DFT results

According to DFT (r2SCAN), BaPtAl4Ge2 in R-3m has a states at the Fermi level of 0.35 per eV per atom.
At the DFT (r2SCAN) level, Ni5Ir in P-62m shows a states at the Fermi level of 1.16 per eV per atom.
According to DFT (r2SCAN), ZrPd5Zn4 in P4/mmm has a states at the Fermi level of 0.37 per eV per atom.
At the DFT (r2SCAN) level, DyCr2Ge2 in I4/mmm shows a states at the Fermi level of 0.41 per eV per atom.
At the r²SCAN+rVV10 level, BiTe in P-3m1 shows a states at the Fermi level of 0.021 per eV per atom.
According to DFT (r2SCAN), La4AgGeN in Cmcm has a states at the Fermi level of 0.13 per eV per atom.
At the DFT (r2SCAN) level, HfZr14Nb in Amm2 shows a states at the Fermi level of 1.01 per eV per atom.
At the DFT (r2SCAN) level, BaPuN2 in P63/mmc shows a states at the Fermi level of 0.031 per eV per atom.
At the DFT (r2SCAN) level, Li13Cd3 in Amm2 shows a states at the Fermi level of 0.39 per eV per atom.
According to DFT (r2SCAN), Y2CrGaC in P4/mmm has a states at the Fermi level of 0.45 per eV per atom.
According to DFT (r2SCAN), Ca6Pd5Au in Immm has a states at the Fermi level of 0.25 per eV per atom.
According to DFT (r2SCAN), MnAu6Zn12 in R-3 has a states at the Fermi level of 0.26 per eV per atom.
At the DFT (r2SCAN) level, Ba2LaIn3 in Cmmm shows a states at the Fermi level of 0.44 per eV per atom.
At the DFT (r2SCAN) level, Pd2Pt7GaSb2 in Cmmm shows a states at the Fermi level of 0.71 per eV per atom.
At the DFT (r2SCAN) level, K4PdO4 in I4/m shows a states at the Fermi level of 0.52 per eV per atom.
At the r²SCAN+rVV10 level, ThSiTe in I4/mmm shows a states at the Fermi level of 0.20 per eV per atom.
At the DFT (r2SCAN) level, CsIr2As2 in I4/mmm shows a states at the Fermi level of 0.25 per eV per atom.
According to DFT (r2SCAN), Fe2Ga3 in P-3m1 has a states at the Fermi level of 0.30 per eV per atom.
At the DFT (r2SCAN) level, LaPd2Pt in P4/mmm shows a states at the Fermi level of 0.26 per eV per atom.
At the r²SCAN+rVV10 level, Mn2RuTe6 in P-31m shows a states at the Fermi level of 0.55 per eV per atom.
According to DFT (r2SCAN), V4Cr in R-3m has a states at the Fermi level of 1.13 per eV per atom.
At the DFT (r2SCAN) level, FeAuSb4 in P21/c shows a states at the Fermi level of 0.40 per eV per atom.
At the DFT (r2SCAN) level, CaYAu4Zn2 in P4/mmm shows a states at the Fermi level of 0.40 per eV per atom.
According to DFT (r2SCAN), La6RhAu2 in P21/c has a states at the Fermi level of 0.98 per eV per atom.
According to DFT (r2SCAN), WMo6Cr in P4/mmm has a states at the Fermi level of 0.51 per eV per atom.
According to DFT (r2SCAN), Zr9Mo4Ru in P63/mmc has a states at the Fermi level of 0.78 per eV per atom.
According to r²SCAN+rVV10, Sr3Pt2Sb4 in C2/m has a states at the Fermi level of 0.36 per eV per atom.
At the DFT (r2SCAN) level, U2ReSi3 in P63/mmc shows a states at the Fermi level of 1.05 per eV per atom.
According to DFT (r2SCAN), Ti2VSb in P42/mmc has a states at the Fermi level of 1.07 per eV per atom.
At the DFT (r2SCAN) level, Sr2Ir3Zn2 in C2/m shows a states at the Fermi level of 0.31 per eV per atom.
According to DFT (r2SCAN), Sc6Cu5Al in Cmmm has a states at the Fermi level of 0.65 per eV per atom.
According to DFT (r2SCAN), Eu2Cu6P5 in I4/mmm has a states at the Fermi level of 0.23 per eV per atom.